{"formula": "C4H12CuN10O8", "sg": "P21/c", "xc": "r2SCAN+rVV10 shifted to the HSE06 gap", "refractive index at 7° from [001] at a wavelength of 589 nm": 1.68, "n (λ = 589 nm, E nearly ⊥ bc)": 1.96, "index of refraction for b-polarized light (589 nm)": 2.11}
{"formula": "Li2NdPmSe4", "sg": "P2/m", "xc": "r2SCAN shifted to the HSE06 gap", "refractive index at 589 nm normal to the bc plane": 2.62, "index of refraction for b-polarized light (589 nm)": 2.76, "refractive index along the c axis at 589 nm": 2.76}
{"formula": "Cs3Sn2GeBr9", "sg": "P-3m1", "xc": "r2SCAN shifted to the HSE06 gap with spin–orbit coupling", "refractive index at 589 nm (E ⊥ c)": 2.88, "refractive index along the c axis at 589 nm": 2.86}
{"formula": "CoK3H6", "sg": "Pnma, no. 62", "xc": "r2SCAN shifted to the HSE06 gap", "refractive index along the a axis at 589 nm": 1.70, "index of refraction for b-polarized light (589 nm)": 1.69, "refractive index along the c axis at 589 nm": 1.69}
{"formula": "CeTlNaCl6", "sg": "P-31c, no. 163", "xc": "r2SCAN+rVV10 shifted to the HSE06 gap", "refractive index at 589 nm (E ⊥ c)": 2.05, "refractive index along the c axis at 589 nm": 2.09}
{"formula": "C25H25BrO5", "sg": "P1, no. 1", "xc": "r2SCAN+rVV10 shifted to the HSE06 gap", "refractive index at 47° from [001] at a wavelength of 589 nm": 1.62, "principal refractive index at 589 nm approximately along b*": 1.77, "589 nm refractive index along an indicatrix axis inclined at 32° to a": 1.84}
{"formula": "Ta2ScRb3O8", "sg": "P-3m1, no. 164", "xc": "r2SCAN shifted to the HSE06 gap", "refractive index at 589 nm (E ⊥ c)": 1.78, "refractive index along the c axis at 589 nm": 1.83}
{"formula": "AuNa5Se12", "sg": "P2_1, no. 4", "xc": "r2SCAN+rVV10 shifted to the HSE06 gap", "refractive index at 29° from [001] at a wavelength of 589 nm": 2.20, "index of refraction for b-polarized light (589 nm)": 2.89, "589 nm refractive index along an indicatrix axis inclined at 12° to a": 3.05}
{"formula": "CuAg4F6", "sg": "P4/mnc, no. 128", "xc": "r2SCAN shifted to the HSE06 gap", "refractive index at 589 nm (E ⊥ c)": 1.84, "refractive index along the c axis at 589 nm": 1.82}
{"formula": "IrTlP2S7", "sg": "C2, no. 5", "xc": "r2SCAN shifted to the HSE06 gap", "refractive index at 589 nm normal to the ab plane": 2.48, "index of refraction for b-polarized light (589 nm)": 2.65, "refractive index along the a axis at 589 nm": 2.81}
{"formula": "La5C2Cl9", "sg": "P-1", "xc": "r2SCAN shifted to the HSE06 gap", "principal refractive index at 589 nm approximately along b*": 2.30, "589 nm refractive index along an indicatrix axis inclined at 10° to a": 2.33, "refractive index at 4° from [001] at a wavelength of 589 nm": 2.76}
{"formula": "HfU2Tl2Se6", "sg": "C2/m, no. 12", "xc": "r2SCAN+rVV10 shifted to the HSE06 gap", "589 nm refractive index along an indicatrix axis inclined at 22° to a": 1.93, "RI at 589 nm (vibration direction 22° from b)": 2.00, "refractive index at 589 nm normal to the ab plane": 2.90}
{"formula": "In2Ra3O6", "sg": "I4/mmm, no. 139", "xc": "r2SCAN shifted to the HSE06 gap", "refractive index at 589 nm (E ⊥ c)": 2.17, "refractive index along the c axis at 589 nm": 2.10}
{"formula": "Rb3TlPu2Se6", "sg": "C2/m", "xc": "r2SCAN+rVV10 shifted to the HSE06 gap", "589 nm refractive index along an indicatrix axis inclined at 6° to a": 2.12, "index of refraction at 589 nm almost perpendicular to the ab-plane": 2.49, "index of refraction for b-polarized light (589 nm)": 2.62}
{"formula": "PaScMg2S6", "sg": "R3, no. 146", "xc": "r2SCAN shifted to the HSE06 gap", "refractive index at 589 nm (E ⊥ c)": 2.65, "refractive index along the c axis at 589 nm": 2.68}
{"formula": "NbF4", "sg": "I4/mmm", "xc": "r2SCAN+rVV10 shifted to the HSE06 gap", "refractive index at 589 nm (E ⊥ c)": 1.79, "refractive index along the c axis at 589 nm": 1.75}